DFT results

| Formula | Symmetry | System | Method | Remark | Result |
|---|---|---|---|---|---|
| La2AlGaO6 | R-3 | - | DFT (PBEsol) | doubtful | hole eff. mass (directional harmonic avg.) 1.606 m0 |
| PbGeHf2O6 | P4/mmm | - | PBE+U | doubtful | hole eff. mass (directional harmonic avg.) 1.657 m0 |
| S3TeW2 | P3m1 | - | rev-vdW-DF2 | - | hole eff. mass (directional harmonic avg.) 0.873 m0 |
| fluorite-type Cl2Sr | Fm-3m | - | DFT (PBEsol) | - | hole eff. mass (directional harmonic avg.) 1.006 m0 |
| PbSSeSn | Amm2 | ε_[100] = +1.6%, uniaxial | DFT-LDA | - | hole eff. mass (directional harmonic avg.) 0.134 m0 |
| Cl4Li2Mn | Fmmm | +3% (001) biaxial strain | DFT (PBEsol) | doubtful | hole eff. mass (directional harmonic avg.) 3.173 m0 |
| GeSn3S7Se | P3m1 | - | PBE+D3(BJ) | - | hole eff. mass (directional harmonic avg.) 0.828 m0 |
| InGa3Al2N6 | Cm | +2% uniaxial strain along [010] | DFT (PBEsol) | - | hole eff. mass (directional harmonic avg.) 0.517 m0; ΔE vs. the undeformed cell 3.660 meV/atom; uniaxial stress (tension positive) 5.096 GPa |
| Ga2InO6Sc | R3 | R3 ordering, 50% unlike pairs | RPBE | doubtful | hole eff. mass (directional harmonic avg.) 2.602 m0 |
| BiCoTi | F-43m | with the lattice vectors of ZrCoBi | DFT (r2SCAN) | doubtful | hole eff. mass (directional harmonic avg.) 0.414 m0; largest local magnetic moment (spin contribution) 0.692 Bohr magnetons |
| Ba2F12GePb | C2/m | -4.5% strain along [010], no Poisson relaxation | PW91 | - | hole eff. mass (directional harmonic avg.) 3.295 m0; ΔE vs. the undeformed cell 8.995 meV/atom; uniaxial stress (tension positive) -4.479 GPa |
| BaHfO6SrZr | F-43m | - | DFT (PBEsol) | doubtful | hole eff. mass (directional harmonic avg.) 1.217 m0 |